Simulation summary

According to SevenNet-l3i5 (machine-learned potential), SrS3 (Aea2) (-2.4% biaxial strain in the (001) plane) (remark: doubtful: it relaxed to a cell whose proportions differ from the given one's by over 8%) has a strain energy E_s of 3.524 meV/atom and a mean in-plane stress σ_∥ (positive = tensile) of -0.840 GPa.

At the PET-OMat-S (machine-learned potential) level, WFe₂Ni (P4/mmm) (biaxially strained by +1.6% in the (001) plane) shows a strain energy E_s of 4.338 meV/atom and a mean in-plane stress σ_∥ (positive = tensile) of 3.366 GPa.

At the PET-OMat-S (machine-learned potential) level, SrCoPdO₆ (P3̄1m) (ε = +2% along [0001], all other strain components zero) shows a strain energy E_s of 1.664 meV/atom and a uniaxial tensile stress (negative in compression) of 2.095 GPa.

At the r²SCAN+D3(BJ)-ATM level, C₈H₈O₂Te₂ (P1̄) (biaxially strained by +0.5% in the (001) plane) shows a strain energy E_s of 0.041 meV/atom and a mean in-plane stress σ_∥ (positive = tensile) of 0.110 GPa.

According to PBEsol, YTa₇O₁₉ (P6̄c2) (under biaxial strain of +1.5% in the (0001) plane, other dimensions fixed) has a strain energy E_s of 8.193 meV/atom and a mean in-plane stress σ_∥ (positive = tensile) of 6.868 GPa.

At the MACE-MPA-0 (machine-learned potential) level, SnSb2O6 (C2/c) (-2.4% biaxial strain in the (001) plane, other dimensions held) shows a strain energy E_s of 10.57 meV/atom and a mean in-plane stress σ_∥ (positive = tensile) of -5.553 GPa.

According to PET-OMAD-S (machine-learned potential), Au₄Cu₃In (I4/mmm) (ε_[100] = +0.8%, uniaxial) has a strain energy E_s of 0.141 meV/atom and a uniaxial tensile stress (negative in compression) of 0.387 GPa.

According to HSE06, AuRhGeS₄ (Imma) (biaxially strained by -2.25% in the (100) plane) (remark: doubtful: two programs disagree under PBEsol) has a strain energy E_s of 11.47 meV/atom.

At the CHGNet 0.3.0 (machine-learned potential) level, CaC₄O₄ (I4₁/amd) (ε_[100] = -0.8%, uniaxial) shows a strain energy E_s of 0.209 meV/atom and a uniaxial tensile stress (negative in compression) of -0.630 GPa.

At the CHGNet 0.3.0 (machine-learned potential) level, Mo₇Co₆ (R3̄m) (ε_[11̄00] = +1.5%, uniaxial) shows a strain energy E_s of 1.333 meV/atom and a uniaxial tensile stress (negative in compression) of 2.265 GPa.

According to GFN1-xTB (tight binding), zinc-blende SiGe (F-43m) (+2% uniaxial strain along [001]) has a strain energy E_s of 2.264 meV/atom and a uniaxial tensile stress (negative in compression) of 1.586 GPa.

At the PET-MAD-S 1.6 (machine-learned potential) level, Bi3SbS3 (P21/m) (+1% biaxial strain in the (100) plane) shows a strain energy E_s of 0.822 meV/atom and a mean in-plane stress σ_∥ (positive = tensile) of 0.350 GPa.

At the PET-MAD-S 1.6 (machine-learned potential) level, PaRu₂In (Fm3̄m) (biaxially strained by +0.8% in the (001) plane) shows a strain energy E_s of 1.485 meV/atom and a mean in-plane stress σ_∥ (positive = tensile) of 1.555 GPa.

At the PET-OMAD-S (machine-learned potential) level, HgMg₂Zn₂SeTe₄ (Cm) (biaxially strained by +2% in the (010) plane) shows a strain energy E_s of 5.427 meV/atom and a mean in-plane stress σ_∥ (positive = tensile) of 1.431 GPa.

At the HSEsol+SOC level, Fr2ZnCdAs2 (P-6m2) (+1.5% biaxial strain in the (0001) plane, other dimensions held) shows a strain energy E_s of 4.920 meV/atom and a mean in-plane stress σ_∥ (positive = tensile) of 1.525 GPa.

At the SevenNet-l3i5 (machine-learned potential) level, MoRu₂Al₆ (Fmmm) (biaxially strained by -1% in the (001) plane) shows a strain energy E_s of 2.023 meV/atom and a mean in-plane stress σ_∥ (positive = tensile) of -2.250 GPa.

According to r²SCAN+rVV10, HfTiMo₂O₁₀ (P1̄) (ε = +2.4% along [001], all other strain components zero) has a strain energy E_s of 6.815 meV/atom and a uniaxial tensile stress (negative in compression) of 6.221 GPa.

According to PET-MAD-S 1.6 (machine-learned potential), Ni₂Cu₂Al₃ (I4mm) (biaxially strained by -2.4% in the (001) plane) has a strain energy E_s of 5.991 meV/atom and a mean in-plane stress σ_∥ (positive = tensile) of -3.210 GPa.

According to r²SCAN+D3(BJ)-ATM, tetragonal SiS₂ (I4̄2d) (under +1.2% shear between [110] and [001]) has a strain energy E_s of 0.393 meV/atom and a σ_shear of 0.482 GPa.

According to r2SCAN, Ca₃GeO₅ (P4̄3m) (biaxially strained by -1.5% in the (001) plane) has a strain energy E_s of 2.184 meV/atom and a mean in-plane stress σ_∥ (positive = tensile) of -1.492 GPa.

According to r²SCAN+D3(BJ), GaAs₅Se₆Te₃ (P3m1) (biaxially strained by +1.5% in the (0001) plane) has a strain energy E_s of 3.650 meV/atom and a mean in-plane stress σ_∥ (positive = tensile) of 1.610 GPa.

According to PET-OMAD-S (machine-learned potential), Nb₂MoO₈ (Cmm2) (under biaxial strain of +3% in the (001) plane, other dimensions fixed) has a strain energy E_s of 34.66 meV/atom and a mean in-plane stress σ_∥ (positive = tensile) of 12.60 GPa.

At the SevenNet-0 (machine-learned potential) level, TiMnO4 (P21/c) (-1% biaxial strain in the (001) plane) shows a strain energy E_s of 1.773 meV/atom and a mean in-plane stress σ_∥ (positive = tensile) of -2.847 GPa.

According to PET-OMat-S (machine-learned potential), CaTiPb₂O₆ (P4mm) (biaxially strained by -0.75% in the (001) plane) has a strain energy E_s of 0.784 meV/atom and a mean in-plane stress σ_∥ (positive = tensile) of -1.123 GPa.